Calculated properties

Co vacancy in CoP2 in P21/c was studied in r²SCAN with HSE06 band edges (remark: further charges may be stable), where its number of singly occupied orbitals in the +1 charge state equals 0.00 and its number of singly occupied orbitals in the 0 charge state equals 1.
Within r²SCAN with HSE06 band edges, F vacancy in YAlF6 in Fm-3m is found to have a number of singly occupied orbitals in the +1 charge state of 0.00, a number of singly occupied orbitals in the 0 charge state of 1 and a number of singly occupied orbitals in the -1 charge state of 0.00.
Substitutional antimony on the silicon site in Al$_2$Fe$_3$Si$_3$ in P$\bar{1}$, no. 2 (lattice site 2i, frac. coords [0.46, 0.59, 0.65]) was studied in r²SCAN with HSE06 band edges, where its number of singly occupied orbitals in the +1 charge state equals 0.00 and its number of singly occupied orbitals in the 0 charge state equals 1.
Within r²SCAN with HSE06 band edges, a nickel interstitial in o-HfO$_2$ in Pca2$_1$, no. 29 (remark: further charges may be stable) is found to have a number of singly occupied orbitals in the +4 charge state of 0.00, a number of singly occupied orbitals in the +3 charge state of 1, a number of singly occupied orbitals in the +2 charge state of 2, a number of singly occupied orbitals in the +1 charge state of 1, a number of singly occupied orbitals in the 0 charge state of 0.00 and a number of singly occupied orbitals in the -2 charge state of 0.00.